DFT results

Within rev-vdW-DF2 + harmonic transition-state theory, inward diffusion of F at the Si-terminated (021) face of the C49 phase of TiSi2 (axes a < c < b, 1.2 F atoms/nm², from its most stable site on the surface to that up to 2.37 Å deep) (remark: not checked against measurements; the real surface would probably be partly covered by its own adatoms) is found to have a lg(k/s⁻¹) at 200 °C of -21.6, a lg(k/s⁻¹) at 300 °C of -15.6 and a lg(k/s⁻¹) at 400 °C of -11.4.
Within DFT-r2SCAN, an O atom (bonded to 3 In and 1 Ga; 3.55 Å from the defect) at interstitial H (charge -1; as a hydroxyl; nearest metals In at 2.1 Å, In at 2.4 Å, In at 2.4 Å, In at 2.7 Å and In at 2.8 Å) in In-Ga-O in the amorphous phase (In:Ga at. ratio 2:1) (remark: not checked against measurements; a learned potential made the glass; the structure isn't a minimum in HSE06; it may ionize in a larger cell; metals trap two of the electrons, and in HSE06 such forms are almost never as stable as charge +1; without the cell's charged background, about 0.2 eV higher per unit of positive charge; with the core hole its sign may differ) is found to have an O 1s BE shift (initial state only) vs. mean O BE of the defect-free film of 0.00 eV and an initial-state contribution to the O 1s binding energy shift, referenced to the same atom with no defect present of -0.02 eV.
A surface Zn atom (bonded to 2 F and O, and to Cl of the adsorbate; 1.3 Å below the adsorbate-free surface's top heavy atom) beside reacted HCl (split into Cl (on Zn) and H (on O)) on fluorinated wurtzite ZnO(10-10) with 11.9 F per nm² (surface coverage 0.75 nm⁻²) was studied in PBEsol ΔSCF on r2SCAN+rVV10 geometries (remark: its lab check passed, but had no case like this; the surface is metastable, as it has a lower form; its calibration, in a metal, may not carry over; other products may be lower), where its binding energy Eb of the zinc 2p3/2 level with respect to the vacuum level of the surface without adsorbates (calibrated to one measured line) equals 1028.59 eV.
Within DFT-PBEsol, the band of the Hf-N stretch of NH2 bonded to Hf and N (mixed with the symmetric Hf-N stretch of NH2 bonded to Hf and Si; one mode per cell) at the reacting site after the step N-HfCl3* + N2H4 → N-HfCl2(NHNH2)* + HCl (earlier: HfCl4 binds at N-H and loses Cl as HCl) on β-Si3N4(0001) with 6.0 NH2/nm² and 6.0 NH/nm² (1.5 nm² per periodic cell) (remark: not checked against measurements; the product may have lower forms; less sure, as it couples to atoms that were held; rough, from few k-points) is found to have an infrared intensity per cell, sum of the two in-plane polarizations of 14 km/mol.
O on Te's site in Bi3SbTe6 (R-3m) (an ordered alloy, on the 6c site with 3 Bi neighbours at a mean 3.07 Å) was studied in DD-RSH-CAM (remark: a lower state may be missing; this method missed its lab check), where its only thermodynamically stable charge state equals 0.00 e.
SiO2 (P4_12_12, tetragonal) (α-cristobalite structure) was studied in DFT-r2SCAN, where its cell length a equals 4.970 Å and its c-axis length equals 6.899 Å.
The band of the C-H stretch of CH3 bonded to N (the 3rd highest in wavenumber of 3 such; one mode per cell) at the reacting site after the step SiMe3* → SiMe2* + Me* (earlier: SiMe3(NMe2) dissociates at its bond to NMe2) on bare Ru(0001) (1.0 nm² cell) was studied in rev-vdW-DF2 (remark: the product may have lower forms), where its d_avg of the bonds involved in the stretching mode equals 1.121 Å.
Within transition-state theory on r2SCAN+rVV10, the reaction C=C + NH3 → C(NH2)-CH of one molecule with one C=C bond in hydrogenated amorphous carbon (a-C:H) with 36% H (modelled as C96H54) (at one 1.36 Å bond picked for a low transition state, with the attacked C bonded to 3 C, and the double bond's other C to 3 C at angles of 117° and 124° to the bond) (remark: not checked against measurements; the glass is a bond-switching model; may be several orders of magnitude too high; no tunnelling or back reaction) is found to have a log10(k/s⁻¹) at 25 °C, with the molecule already next to the bond of -5.0 and a log₁₀ of the pseudo-first-order rate constant per bond in s⁻¹, in equilibrium with gas at 1 bar and 25 °C of -23.9.
Within ωB97M-V/C-PCM//B3LYP-D4, the aqueous SiF3-OSiH3 + H3PO4 reaction (Si–O cleavage, SiO2 cluster model) (associative pathway, 4 additional explicit waters, etchant concentration 1 mol/L) (remark: this method missed its lab check; the change with temperature is unreliable) is found to have a base-10 logarithm of the per-bond Eyring rate in s⁻¹ at 80 °C and an etchant concentration of 1 mol L⁻¹ of 3.8 and a base-10 logarithm of the per-bond Eyring rate in s⁻¹ at 160 °C and an etchant concentration of 1 mol L⁻¹ of 3.5.
The etch step (*Si)SiH3 → *SiH + SiH2(g) (SiH2 leaving; once the site has reacted with 2 H2) on H-terminated Si(110) (one H per surface Si atom) (A_cell = 1.25 nm²) was studied in HSE06-D3(BJ)//r2SCAN+rVV10 (remark: r2SCAN+rVV10 missed its lab check on desorption; may include the relief of strain in an etched pit), where its ΔEr (final state: separated products) equals 2.27 eV.
the reaction TiCpCl3* + H* → TiCpCl2* + HCl* on Si-terminated TiSi(210) (axes b < c < a) was studied in harmonic transition-state theory on rev-vdW-DF2 (remark: this method missed its lab check on barriers; only an estimate, as no saddle converged), where its log10(kf/s⁻¹) at 200 °C, per site at unit coverages equals -3.4, its log10(kf/s⁻¹) at 300 °C, per site at unit coverages equals -0.3, its log10(kf/s⁻¹) at 400 °C, per site at unit coverages equals 1.9 and its log10 of the reverse reaction rate per site in s⁻¹ at unit coverages and 300 °C equals 5.1.
An H atom (of a hydroxyl; nearest O at 0.989 and 1.85 Å; its O has Ga at 1.90 Å (which has 4 O), In at 2.24 Å (6 O), In at 2.57 Å (4 O)) at interstitial H (charge -1; as a hydroxyl; nearest metals Ga at 2.4 Å, Ga at 2.8 Å, Zn at 2.8 Å, In at 2.9 Å and In at 3.1 Å) in amorphous In-Ga-Zn oxide (In:Ga:Zn = 2:3:1) was studied in DFT-r2SCAN (remark: such values missed their lab check, which had only other elements; a learned potential made the glass; it may ionize in a larger cell; metals trap two of the electrons, and in HSE06 such forms are almost never as stable as charge +1; includes a lasting rearrangement of the glass), where its ²H quadrupolar coupling constant (C_Q) equals 0.227 MHz and its asymmetry parameter η of the electric field gradient tensor equals 0.08.